Computed values

gas-phase reaction Mo(PhEt)2 → Mo(PhEt) + PhEt, PhEt: ethylbenzene by a collision-limit estimate on ωB97M-V//PBE0-D3(BJ) with Lindemann falloff (remark: not checked against measurements; unsure, as CCSD(T) disagrees) => upper-limit log10 k (k in s⁻¹) at 300 °C with 100 Pa of N2 as bath gas -10.2
TiN (titanium nitride) (Fm-3m), free-standing (110) slab, 0.45 nm thick,, 3 atomic layers, 300 K, current along [1-10] by PBEsol on rescaled r²SCAN geometries (remark: not checked against measurements) => ballistic conductance per unit width G/W 5.49 G₀/nm, ballistic conductance normalised to cross-sectional area 0.954 ×10¹⁵ S/m², ballistic conductance per unit area normalised by its bulk value 0.752, σ/σ_bulk (same constant τ) 0.462
H2S on the hydroxylated (001) facet of anatase-phase TiO2 carrying 4.7 terminal OH groups per nm², coverage 0.78 per nm², intact by RPA+rSE@PBEsol//r²SCAN+rVV10 (remark: not checked against measurements; the real surface's reconstruction is left out) => adsorption energy, defined as E(adsorbate/surface) − E(surface) − E(free adsorbate) -0.47 eV
a-InGaZnO4, O atom (neighbours Ga at 1.82 Å (which has 3 O), Ga at 1.84 Å (4 O), Zn at 1.99 Å (4 O); 3.09 Å from the defect) at an O vacancy (charge +1; the missing O was bonded to 1 In, 1 Ga and 2 Zn; nearest metals Ga at 1.9 Å, Zn at 2.0 Å, In at 2.5 Å, Zn at 2.6 Å and Zn at 3.3 Å) by LAK on r²SCAN geometries (remark: a learned potential made the glass; it may ionize in a larger cell; this form is never the stable one in HSE06) => atomic s spin population ρ_s in the PAW sphere 0.004 electrons, p-electron spin moment of the atom within its PAW sphere 0.035 electrons
amorphous 1:1:2 indium-gallium-zinc oxide, O atom (bonded to 1 In, 1 Ga and 2 Zn; 2.84 Å from the defect) at an O vacancy (charge +2; the missing O was bonded to 1 In, 1 Ga and 2 Zn; nearest metals Zn at 2.4 Å, In at 2.5 Å, Zn at 2.7 Å, Zn at 2.9 Å and Ga at 3.0 Å) by LAK on r²SCAN geometries (remark: such values missed their lab check; a learned potential made the glass; includes a lasting rearrangement of the glass; the sign means little, as η is near 1) => ¹⁷O quadrupolar coupling constant C_Q 3.24 MHz
amorphous Si36N22C28H54 (SiCN:H, [H] = 39 at.%), reaction Si-CH3 + CH3OH → Si-OCH3 + CH4 of one molecule with one Si-CH3 bond, at one 1.87 Å bond picked for a low transition state, with the attacked Si bonded to 2 N and 2 C, and the leaving C to 3 H and 1 Si at angles of 109°, 110° and 114° to the bond by transition-state theory on r²SCAN+rVV10 (remark: not checked against measurements; the glass is a bond-switching model; no tunnelling or back reaction) => log10 of the frequency factor in s⁻¹ at 25 °C, zero-point term included 14.6, log10 of the reaction rate constant k in s⁻¹ at 400 °C, starting from the molecular precursor state beside the bond 1.5, log₁₀ k_eff (effective rate per bond in s⁻¹, equilibrium with 1 bar gas, 400 °C) -4.9, log10 of the frequency factor in s⁻¹ at 400 °C, zero-point term included 13.8, log10 of the reaction rate constant k in s⁻¹ at 900 °C, starting from the molecular precursor state beside the bond 6.5, log₁₀ k_eff (effective rate per bond in s⁻¹, equilibrium with 1 bar gas, 900 °C) -0.8
amorphous Ga-Zn oxide (Ga:Zn = 1:2), O vacancy (charge +1; the missing O was bonded to 2 Ga and 2 Zn; nearest metals Ga at 1.7 Å, Zn at 2.4 Å, Zn at 2.7 Å, Ga at 2.9 Å and Zn at 3.3 Å) by r²SCAN (remark: not checked against measurements; a learned potential made the glass; it may ionize in a larger cell; this form is never the stable one in HSE06) => square root of the second central moment of the full EPR spectrum due to In, Ga and H hyperfine interactions 143.0 mT, standard deviation of the full EPR spectrum due to In, Ga and H hyperfine splittings excluding the largest-contributing nucleus 1.6 mT, spin PR (fraction of the ~160-atom supercell) 0.026
gas-phase dissociation Me2SO2 → CH3SO2 + CH3, parent molecule: dimethyl sulfone by CCSD(T)//ωB97X-D3(BJ) (remark: not checked against measurements) => bond dissociation energy D_0 3.03 eV
Ta(NH2)Cl* dissociation into TaCl* + NH2* on the nitrogen-terminated (10-11) surface of ε-TaN by harmonic transition-state theory on optB88-vdW//rev-vdW-DF2 (remark: the same calculation in rev-vdW-DF2 missed its lab check on barriers) => log10(k_f/s⁻¹) at 200 °C 6.0, log10(k_f/s⁻¹) at 300 °C 7.2, log10(k_f/s⁻¹) at 400 °C 8.1, log₁₀(k_−1/s⁻¹), reverse step, per site with θ = 1 for each reacting adsorbate, T = 300 °C 6.4
Ga dangling bond back-bonded to three N atoms near the interface of Si3N4 on the polar faces of GaN, 0.6 Å into the GaN from interface 1, the Ga face, (0001), of GaN against Si3N4, total charge 0, reaction: Ga• + H2O → Ga-OH + H by LC-ωPBE (remark: one path at one site in one model; the bonds that change differ from those named; the released atom ends up bonded, not free; not checked against measurements) => energy of the transition state with respect to the neutral dangling bond plus free H2O 0.76 eV
Ru (ruthenium) (P6_3/mmc), Mo impurity on the (0001) surface, unreconstructed, with the B step (close-packed, with a triangular microfacet), on the vicinal (01-19) surface with terraces 10.5 Å wide on average, between A and B steps in turn, one Mo per 8.1 Å of step, with Mo as an adatom on the terrace, in an fcc hollow by GGA-PBEsol (remark: not checked against measurements; on a coarse k-mesh) => E − E(adatom at its most stable terrace site) 0.48 eV
H impurity at the bcc Mo Σ5 (310)[001] symmetric tilt GB, interstitial, 3.19 solute atoms per nm² by PBEsol + Landauer transport (remark: the same calculation in r2SCAN missed its lab check on pure metals' clean boundaries) => RA_doped − RA_clean 0.063 fΩ m², RA product 0.700 fΩ m², average reflection probability R 47.0 %, Landauer conductance per unit area 0.6715 ×10¹⁵ S/m²
TaC (tantalum carbide) (Fm-3m), O at a vacancy trap on the C sublattice, O next to 6 Ta, including the vacancy's formation, O taken from H2O with release of H2, removed C referred to the pure element by r²SCAN+rVV10 on rescaled r²SCAN geometries (remark: not checked against measurements) => dissolution energy neglecting zero-point vibrations -0.05 eV, zero-point-corrected dissolution energy (zero-point term from r²SCAN) -0.30 eV
4H polytype of SiC (P6₃mc) with nitrogen substituted for 2.78% of its silicon atoms (1.3×10²¹ dopants per cm³), periodic array of neutral dopants, site beside 4 C (quasi-cubic), at the undoped r2SCAN lattice, site symmetry m, no spin-orbit coupling by HSE06 on r²SCAN geometries (remark: not checked against measurements; another form is close in energy, and other methods may prefer it; the valence band edge is ill-defined) => computed mean energy of the second-lowest minority-spin impurity band in the gap (above the valence band edge) 2.65 eV, computed bottom of the second-lowest minority-spin impurity band in the gap (above the valence band edge) 2.25 eV, computed top of the second-lowest minority-spin impurity band in the gap (above the valence band edge) 2.95 eV, filling of the second-lowest minority-spin impurity band in the gap 0.0 %, share on N of the second-lowest minority-spin impurity band in the gap 25 %, contribution of the neighbors of N to the second-lowest minority-spin impurity band in the gap 30 %
the aqueous cleavage of the Si-O bond of Si(OH)3-OH by H2O2 (keeping its O-O bond), 3 further explicit waters, etchant at 1 mol/L, associative path by LC-ωPBE-D3(BJ)/SMD//B3LYP-D4 (remark: this method missed its lab check; the change with temperature is unreliable) => log10 k (Eyring, per bond, k in s⁻¹, 80 °C, 1 M etchant) -0.4
GaAuCa (Pnma), r2SCAN structure, axes b < a < c by GGA-PBEsol => ballistic conductance per unit area across the (111) plane 0.422 ×10¹⁵ S/m²